compound & space group & functional & remark & γ_surf [J m⁻²] \\
\hline
CuMg₇Sc₁₆O₃₂ (100) & P4̄3m, cubic & r²SCAN & may be polar & 1.24 \\